Simulation summary

- CoCu4NiSn2 (C2/m), superlattice period 2 + 2: SevenNet-0 (machine-learned potential) ΔHf -0.02 eV atom⁻¹
- Pb2S2SeSn2Te (Pm), superlattice period 2 + 2: PBEsol mass per unit volume 6.767 g/cm3, mean nearest-neighbour (NN) spacing 2.814 angstrom, lattice parameter along the a axis 4.274 angstrom, lattice parameter b 4.212 angstrom, unit-cell edge length c 12.58 angstrom, conventional unit cell angle β 91.05 degrees
- TaS2, sheet, two layers, parallel, S over a hollow: r2SCAN density of states within about 0.2 eV of the Fermi energy 0.716 states/eV per atom
- AlSb (F-43m): PBEsol computed band-gap energy 1.13 eV [experiment: band gap 1.58 eV (zincblende, 300 K)]